Q: What does B2GP-PLYP-D3(BJ)//ωB97X-D3(BJ) give for the gas-phase ion-pair formation e⁻ + tmeda → (CH3)2NCH2CH2⁺ (rearranged) + NMe2⁻ + e⁻ (parent molecule: tetramethylethylenediamine) (remark: not checked against measurements)?
A: The reaction threshold energy from thermochemistry at 0 K is 7.37 eV.

Q: What does B3LYP-D4/C-PCM give for the second transition state in the aqueous cleavage of the Si-N bond of Si(OH)3-NH2 (a cluster model of silicon nitride) by water (helped by ethylenediamine) (3 further explicit waters, etchant at 1 mol/L, associative path; at this point: H transfer)?
A: The interatomic distance r(Si-N) for the bond to the departing group is 2.020 angstrom and the magnitude of the imaginary vibrational frequency is 775 cm-1.

Task: estimate the r²SCAN+rVV10 result for the reaction C6H11O* + H2O → C6H12O + OH* at a full inhibitor layer of 3-hexyne (bound by hexyne + H* → C6H11*; 2.8 per nm²) on Cu2O(100) surface bearing 5.6 bridging OH groups per nm², representing the native oxide of copper (1.43 nm² cell) (remark: the reference surface relaxed to a lower form).
Answer: lower limit of the transition-state imaginary frequency 55 cm-1 and zero-point vibrational energy (ZPVE) correction to the transition-state energy vs separated reactants 0.08 eV

Q: What does one-shot HSE06 on r²SCAN+rVV10 orbitals and geometries give for a free-standing (001) film of 6 cation layers cut from brookite (Pbca) TiO2 (indexed on a 9.2 × 5.4 × 5.1 Å cell, with 7 H2O taken up on each face per 50 Å² cell) (remark: the same calculation in r2SCAN+rVV10 missed its lab check)?
A: The E_surf (mean of both faces, relative to the crystal and free H2O at 0 K) is -0.64 J/m2 and the energy of adsorption on the initially bare film, per H2O (negative when energetically favoured) is -0.703 eV.

Q: What does r²SCAN + T-matrix and Boltzmann transport give for Se at the O position (Se_O) in sapphire (Al2O3) (neutral, 1e20 defects/cm³) (remark: this method missed its lab check)?
A: The mean inverse phonon lifetime at 2 THz from defect-induced force-constant changes alone is 0.76 ns⁻¹, the mean inverse phonon lifetime at 3 THz from defect-induced force-constant changes alone is 4.5 ns⁻¹, the mean inverse phonon lifetime at 4 THz from defect-induced force-constant changes alone is 19 ns⁻¹, the mean inverse phonon lifetime at 6 THz from defect-induced force-constant changes alone is 210 ns⁻¹, the mean inverse phonon lifetime at 8 THz from defect-induced force-constant changes alone is 180 ns⁻¹ and the mean inverse phonon lifetime at 12 THz from defect-induced force-constant changes alone is 200 ns⁻¹.

Task: estimate the scalar-relativistic ωB97M-V result for a neutral Co atom interacting with a neutral Ba atom in vacuum (lowest electronic state found, relative to the separate atoms) (remark: not checked against measurements).
Answer: energy relative to the separated atoms at R = 2.2 Å 0.012 eV

Q: What does PBE0-D3(BJ) give for the gas-phase reaction VCl4 → VCl3 + Cl?
A: The reactant V-Cl distance to the leaving group is 2.125 angstrom, the cumulative Wiberg-Mayer bond order of the leaving ligand to the remaining fragment is 1.05, the relaxed force constant of the bond that breaks is 277 N/m, the QTAIM charge of the leaving ligand in the reactant is -0.47 e and the electronic dissociation energy to frozen fragments is 333 kJ mol⁻¹.

Task: estimate the CCSD(T)//ωB97X-D3(BJ) result for the gas-phase ion-pair formation e⁻ + BMe2(NCO) → BMe(NCO)⁺ + CH3⁻ + e⁻ (remark: not checked against measurements).
Answer: reaction threshold energy from thermochemistry at 0 K 10.58 eV